Relaxed structures from a DFT study of AlH2(CH3) adsorbed on Al-terminated Ni2Al3(10-11)

They can include metastable forms and reference structures, such as a clean host or a free molecule. Learned potentials proposed many of the starting structures, and made any amorphous part.

A slab (Al61CH5Ni30), relaxed in rev-vdW-DF2 with the first 50 atoms held:
97
Lattice="11.7163 0 0 -5.5533 10.3166 0 0 0 27.5" pbc="T T F"
Al 5.361 1.13 6
Al 1.908 3.193 6
Al -1.546 5.256 6
Al 6.716 7.32 6
Al 3.262 9.383 6
Al 2.685 0.572 6.108
Al 8.154 1.882 6.054
Al -0.769 2.635 6.108
Al 4.7 3.946 6.054
Al 7.493 4.698 6.108
Al 1.246 6.009 6.054
Al 4.039 6.762 6.108
Al -2.208 8.072 6.054
Al 0.585 8.825 6.108
Al 6.055 10.136 6.054
Ni 9.837 0.777 7.418
Ni 6.383 2.841 7.418
Ni 2.929 4.904 7.418
Ni -0.524 6.967 7.418
Ni -3.978 9.031 7.418
Ni 7.162 0.221 7.528
Ni 3.708 2.284 7.528
Ni 0.254 4.348 7.528
Ni -3.2 6.411 7.528
Ni 5.063 8.474 7.528
Al 2.598 0.427 8.839
Al -0.856 2.49 8.839
Al 7.407 4.553 8.839
Al 3.953 6.617 8.839
Al 0.499 8.68 8.839
Al 5.391 1.179 8.892
Al 8.184 1.932 8.946
Al 1.937 3.243 8.892
Al 4.73 3.995 8.946
Al -1.517 5.306 8.892
Al 1.276 6.059 8.946
Al 6.746 7.369 8.892
Al -2.178 8.122 8.946
Al 3.292 9.433 8.892
Al 6.085 10.185 8.946
Ni 7.074 0.074 10.257
Ni 3.62 2.138 10.257
Ni 0.166 4.201 10.257
Ni -3.287 6.264 10.257
Ni 4.975 8.328 10.257
Ni 0.945 1.582 10.366
Ni 9.207 3.645 10.366
Ni 5.753 5.708 10.366
Ni 2.299 7.771 10.366
Ni -1.155 9.835 10.366
Al 8.101 1.8 11.634
Al 4.653 3.86 11.634
Al 1.187 5.934 11.636
Al 6.017 10.047 11.636
Al 2.602 0.442 11.703
Al -0.851 2.504 11.702
Al 7.434 4.599 11.743
Al 3.963 6.627 11.701
Al -2.27 7.967 11.685
Al 0.511 8.69 11.703
Al 5.412 1.214 11.759
Al 1.96 3.285 11.765
Al -1.482 5.333 11.799
Al 6.752 7.413 11.8
Al 3.318 9.472 11.765
Ni 0.821 1.412 13.191
Ni 6.416 2.895 13.228
Ni 9.073 3.462 13.192
Ni 5.656 5.504 13.192
Ni 2.208 7.582 13.191
Ni -1.252 9.672 13.169
Ni 9.904 0.848 13.263
Ni 2.96 4.996 13.263
Ni -0.494 7.075 13.258
Ni -3.898 9.108 13.257
Al 7.992 1.584 14.395
Al -0.755 2.736 14.445
Al 4.514 3.662 14.395
Al 1.04 5.746 14.402
Al 4.122 6.822 14.445
Al 5.921 9.829 14.402
Al 2.709 0.65 14.453
Al 5.348 1.107 14.47
Al 1.872 3.191 14.462
Al -1.622 5.283 14.519
Al 6.776 7.266 14.52
Al 0.643 8.884 14.453
Al 3.277 9.35 14.462
Al 7.423 4.581 14.609
Al -2.247 8.008 14.637
H 7.426 4.593 16.274
H -2.284 7.953 16.304
Al -3.28 6.268 16.425
C -3.256 6.269 18.394
H 8.13 5.301 18.795
H -2.24 6.473 18.763
H 7.796 7.053 18.789

A slab (Al61CH5Ni30), relaxed in rev-vdW-DF2 with the first 50 atoms held:
97
Lattice="11.7163 0 0 -5.5533 10.3166 0 0 0 27.5" pbc="T T F"
Al 5.361 1.13 6
Al 1.908 3.193 6
Al -1.546 5.256 6
Al 6.716 7.32 6
Al 3.262 9.383 6
Al 2.685 0.572 6.108
Al 8.154 1.882 6.054
Al -0.769 2.635 6.108
Al 4.7 3.946 6.054
Al 7.493 4.698 6.108
Al 1.246 6.009 6.054
Al 4.039 6.762 6.108
Al -2.208 8.072 6.054
Al 0.585 8.825 6.108
Al 6.055 10.136 6.054
Ni 9.837 0.777 7.418
Ni 6.383 2.841 7.418
Ni 2.929 4.904 7.418
Ni -0.524 6.967 7.418
Ni -3.978 9.031 7.418
Ni 7.162 0.221 7.528
Ni 3.708 2.284 7.528
Ni 0.254 4.348 7.528
Ni -3.2 6.411 7.528
Ni 5.063 8.474 7.528
Al 2.598 0.427 8.839
Al -0.856 2.49 8.839
Al 7.407 4.553 8.839
Al 3.953 6.617 8.839
Al 0.499 8.68 8.839
Al 5.391 1.179 8.892
Al 8.184 1.932 8.946
Al 1.937 3.243 8.892
Al 4.73 3.995 8.946
Al -1.517 5.306 8.892
Al 1.276 6.059 8.946
Al 6.746 7.369 8.892
Al -2.178 8.122 8.946
Al 3.292 9.433 8.892
Al 6.085 10.185 8.946
Ni 7.074 0.074 10.257
Ni 3.62 2.138 10.257
Ni 0.166 4.201 10.257
Ni -3.287 6.264 10.257
Ni 4.975 8.328 10.257
Ni 0.945 1.582 10.366
Ni 9.207 3.645 10.366
Ni 5.753 5.708 10.366
Ni 2.299 7.771 10.366
Ni -1.155 9.835 10.366
Al 8.1 1.797 11.631
Al 4.655 3.862 11.65
Al 1.192 5.93 11.64
Al 6.011 10.049 11.646
Al 2.6 0.441 11.712
Al -0.845 2.511 11.701
Al 3.963 6.636 11.712
Al -2.264 7.977 11.673
Al 0.514 8.696 11.706
Al 5.411 1.214 11.761
Al 1.963 3.287 11.766
Al 7.438 4.604 11.751
Al -1.48 5.346 11.754
Al 6.77 7.421 11.763
Al 3.318 9.474 11.77
Ni 0.828 1.428 13.179
Ni 6.417 2.897 13.24
Ni 9.087 3.455 13.161
Ni 5.663 5.535 13.215
Ni 2.198 7.586 13.194
Ni -1.255 9.668 13.181
Ni 9.895 0.862 13.262
Ni 2.969 4.987 13.27
Ni -0.489 7.067 13.257
Ni -3.917 9.09 13.282
Al 7.989 1.593 14.405
Al -0.745 2.744 14.449
Al 4.547 3.697 14.434
Al -1.639 5.277 14.434
Al 1.041 5.728 14.403
Al 5.925 9.896 14.417
Al 2.694 0.624 14.47
Al 5.332 1.116 14.467
Al 1.893 3.175 14.468
Al 4.072 6.811 14.463
Al 6.712 7.308 14.513
Al 0.64 8.895 14.46
Al 3.284 9.35 14.475
Al 7.475 4.608 14.567
Al -2.255 7.975 14.583
H 6.896 7.225 16.263
H -2.386 7.846 16.298
Al -3.342 6.317 16.497
C -3.093 5.876 18.397
H -2.089 5.458 18.566
H 7.887 5.124 18.718
H -3.208 6.768 19.031

A slab (Al61CH5Ni30), relaxed in rev-vdW-DF2 with the first 50 atoms held:
97
Lattice="11.7163 0 0 -5.5533 10.3166 0 0 0 27.5" pbc="T T F"
Al 5.361 1.13 6
Al 1.908 3.193 6
Al -1.546 5.256 6
Al 6.716 7.32 6
Al 3.262 9.383 6
Al 2.685 0.572 6.108
Al 8.154 1.882 6.054
Al -0.769 2.635 6.108
Al 4.7 3.946 6.054
Al 7.493 4.698 6.108
Al 1.246 6.009 6.054
Al 4.039 6.762 6.108
Al -2.208 8.072 6.054
Al 0.585 8.825 6.108
Al 6.055 10.136 6.054
Ni 9.837 0.777 7.418
Ni 6.383 2.841 7.418
Ni 2.929 4.904 7.418
Ni -0.524 6.967 7.418
Ni -3.978 9.031 7.418
Ni 7.162 0.221 7.528
Ni 3.708 2.284 7.528
Ni 0.254 4.348 7.528
Ni -3.2 6.411 7.528
Ni 5.063 8.474 7.528
Al 2.598 0.427 8.839
Al -0.856 2.49 8.839
Al 7.407 4.553 8.839
Al 3.953 6.617 8.839
Al 0.499 8.68 8.839
Al 5.391 1.179 8.892
Al 8.184 1.932 8.946
Al 1.937 3.243 8.892
Al 4.73 3.995 8.946
Al -1.517 5.306 8.892
Al 1.276 6.059 8.946
Al 6.746 7.369 8.892
Al -2.178 8.122 8.946
Al 3.292 9.433 8.892
Al 6.085 10.185 8.946
Ni 7.074 0.074 10.257
Ni 3.62 2.138 10.257
Ni 0.166 4.201 10.257
Ni -3.287 6.264 10.257
Ni 4.975 8.328 10.257
Ni 0.945 1.582 10.366
Ni 9.207 3.645 10.366
Ni 5.753 5.708 10.366
Ni 2.299 7.771 10.366
Ni -1.155 9.835 10.366
Al 8.112 1.798 11.642
Al 1.187 5.944 11.645
Al 6.022 10.052 11.64
Al 2.604 0.454 11.716
Al -0.834 2.509 11.708
Al 4.648 3.864 11.651
Al 7.427 4.593 11.722
Al 3.959 6.635 11.71
Al -2.263 7.969 11.66
Al 5.422 1.222 11.751
Al 1.952 3.302 11.764
Al -1.482 5.342 11.754
Al 6.76 7.416 11.76
Al 0.529 8.732 11.759
Al 3.337 9.472 11.758
Ni -1.286 9.657 13.131
Ni 9.912 0.864 13.249
Ni 0.838 1.391 13.232
Ni 9.099 3.466 13.19
Ni 5.636 5.512 13.219
Ni -0.498 7.053 13.248
Ni 2.189 7.593 13.224
Ni 6.446 2.929 13.251
Ni 2.981 5.003 13.272
Ni -3.909 9.094 13.251
Al 5.408 1.071 14.437
Al 8.021 1.627 14.416
Al 4.518 3.612 14.418
Al -1.604 5.278 14.442
Al 1.055 5.735 14.412
Al 4.11 6.879 14.449
Al 6.771 7.271 14.449
Al 3.199 9.408 14.448
Al 5.879 9.802 14.392
Al 2.712 0.598 14.534
Al -0.724 2.731 14.456
Al 1.904 3.181 14.455
Al 7.516 4.726 14.497
Al -2.302 7.898 14.577
Al 0.563 8.821 14.587
H 2.888 0.279 16.215
H -2.055 8.251 16.253
Al -1.14 9.724 16.565
C -0.938 9.932 18.512
H 4.913 0.646 18.763
H -0.159 9.257 18.898
H -1.88 9.712 19.038

A slab (Al61CH5Ni30), relaxed in rev-vdW-DF2 with the first 50 atoms held:
97
Lattice="11.7163 0 0 -5.5533 10.3166 0 0 0 27.5" pbc="T T F"
Al 5.361 1.13 6
Al 1.908 3.193 6
Al -1.546 5.256 6
Al 6.716 7.32 6
Al 3.262 9.383 6
Al 2.685 0.572 6.108
Al 8.154 1.882 6.054
Al -0.769 2.635 6.108
Al 4.7 3.946 6.054
Al 7.493 4.698 6.108
Al 1.246 6.009 6.054
Al 4.039 6.762 6.108
Al -2.208 8.072 6.054
Al 0.585 8.825 6.108
Al 6.055 10.136 6.054
Ni 9.837 0.777 7.418
Ni 6.383 2.841 7.418
Ni 2.929 4.904 7.418
Ni -0.524 6.967 7.418
Ni -3.978 9.031 7.418
Ni 7.162 0.221 7.528
Ni 3.708 2.284 7.528
Ni 0.254 4.348 7.528
Ni -3.2 6.411 7.528
Ni 5.063 8.474 7.528
Al 2.598 0.427 8.839
Al -0.856 2.49 8.839
Al 7.407 4.553 8.839
Al 3.953 6.617 8.839
Al 0.499 8.68 8.839
Al 5.391 1.179 8.892
Al 8.184 1.932 8.946
Al 1.937 3.243 8.892
Al 4.73 3.995 8.946
Al -1.517 5.306 8.892
Al 1.276 6.059 8.946
Al 6.746 7.369 8.892
Al -2.178 8.122 8.946
Al 3.292 9.433 8.892
Al 6.085 10.185 8.946
Ni 7.074 0.074 10.257
Ni 3.62 2.138 10.257
Ni 0.166 4.201 10.257
Ni -3.287 6.264 10.257
Ni 4.975 8.328 10.257
Ni 0.945 1.582 10.366
Ni 9.207 3.645 10.366
Ni 5.753 5.708 10.366
Ni 2.299 7.771 10.366
Ni -1.155 9.835 10.366
Al 8.102 1.809 11.637
Al 4.646 3.855 11.618
Al 1.206 5.928 11.637
Al -2.253 7.988 11.643
Al 6.002 10.055 11.643
Al 2.611 0.448 11.707
Al -0.862 2.508 11.709
Al 7.441 4.59 11.742
Al 3.969 6.664 11.742
Al 0.518 8.683 11.709
Al 5.416 1.21 11.763
Al 1.953 3.279 11.763
Al -1.475 5.34 11.77
Al 6.775 7.418 11.764
Al 3.302 9.485 11.77
Ni 5.643 5.524 13.12
Ni 0.829 1.413 13.189
Ni 6.426 2.898 13.225
Ni 2.959 4.969 13.225
Ni -3.921 9.127 13.239
Ni -1.248 9.653 13.19
Ni 9.891 0.861 13.261
Ni 9.044 3.446 13.285
Ni -0.476 7.054 13.261
Ni 2.202 7.534 13.285
Al 7.946 1.505 14.39
Al -0.716 2.763 14.444
Al 4.546 3.689 14.37
Al 1.013 5.648 14.39
Al 6.726 7.339 14.45
Al -2.351 7.856 14.438
Al 0.673 8.932 14.444
Al 5.933 9.908 14.438
Al 2.707 0.608 14.473
Al 5.314 1.128 14.469
Al 1.929 3.15 14.468
Al -1.688 5.297 14.462
Al 3.366 9.277 14.462
Al 7.369 4.678 14.607
Al 4.08 6.641 14.607
H 6.713 4.634 16.264
H 4.354 6.041 16.261
Al 6.077 6.251 16.66
C 6.209 6.481 18.607
H 7.263 6.537 18.92
H 5.715 7.414 18.92
H 5.736 5.647 19.146

A slab (Al61CH5Ni30), relaxed in rev-vdW-DF2 with the first 50 atoms held:
97
Lattice="11.7163 0 0 -5.5533 10.3166 0 0 0 27.5" pbc="T T F"
Al 5.361 1.13 6
Al 1.908 3.193 6
Al -1.546 5.256 6
Al 6.716 7.32 6
Al 3.262 9.383 6
Al 2.685 0.572 6.108
Al 8.154 1.882 6.054
Al -0.769 2.635 6.108
Al 4.7 3.946 6.054
Al 7.493 4.698 6.108
Al 1.246 6.009 6.054
Al 4.039 6.762 6.108
Al -2.208 8.072 6.054
Al 0.585 8.825 6.108
Al 6.055 10.136 6.054
Ni 9.837 0.777 7.418
Ni 6.383 2.841 7.418
Ni 2.929 4.904 7.418
Ni -0.524 6.967 7.418
Ni -3.978 9.031 7.418
Ni 7.162 0.221 7.528
Ni 3.708 2.284 7.528
Ni 0.254 4.348 7.528
Ni -3.2 6.411 7.528
Ni 5.063 8.474 7.528
Al 2.598 0.427 8.839
Al -0.856 2.49 8.839
Al 7.407 4.553 8.839
Al 3.953 6.617 8.839
Al 0.499 8.68 8.839
Al 5.391 1.179 8.892
Al 8.184 1.932 8.946
Al 1.937 3.243 8.892
Al 4.73 3.995 8.946
Al -1.517 5.306 8.892
Al 1.276 6.059 8.946
Al 6.746 7.369 8.892
Al -2.178 8.122 8.946
Al 3.292 9.433 8.892
Al 6.085 10.185 8.946
Ni 7.074 0.074 10.257
Ni 3.62 2.138 10.257
Ni 0.166 4.201 10.257
Ni -3.287 6.264 10.257
Ni 4.975 8.328 10.257
Ni 0.945 1.582 10.366
Ni 9.207 3.645 10.366
Ni 5.753 5.708 10.366
Ni 2.299 7.771 10.366
Ni -1.155 9.835 10.366
Al 8.112 1.798 11.642
Al 1.187 5.944 11.645
Al 6.022 10.051 11.639
Al 2.604 0.454 11.715
Al -0.835 2.51 11.707
Al 4.649 3.864 11.651
Al 7.427 4.593 11.722
Al 3.959 6.635 11.71
Al -2.263 7.969 11.66
Al 5.422 1.222 11.752
Al 1.952 3.302 11.764
Al -1.482 5.342 11.755
Al 6.76 7.416 11.76
Al 0.529 8.732 11.758
Al 3.337 9.472 11.758
Ni -1.286 9.657 13.131
Ni 9.912 0.864 13.248
Ni 0.837 1.391 13.231
Ni 9.099 3.466 13.19
Ni 5.636 5.512 13.219
Ni -0.498 7.054 13.248
Ni 2.189 7.593 13.223
Ni 6.446 2.929 13.251
Ni 2.981 5.003 13.272
Ni -3.908 9.094 13.251
Al 5.407 1.071 14.437
Al 8.021 1.627 14.416
Al 4.518 3.613 14.418
Al -1.604 5.278 14.443
Al 1.056 5.736 14.413
Al 4.111 6.879 14.449
Al 6.772 7.272 14.449
Al 3.2 9.408 14.448
Al 5.88 9.802 14.391
Al 2.711 0.599 14.533
Al -0.724 2.731 14.456
Al 1.903 3.181 14.455
Al 7.516 4.726 14.498
Al -2.301 7.899 14.577
Al 0.564 8.823 14.584
H 2.879 0.28 16.214
H -2.047 8.257 16.252
Al -1.142 9.736 16.561
C -0.937 9.953 18.506
H 4.928 0.664 18.751
H -0.17 9.268 18.897
H -1.883 9.75 19.031
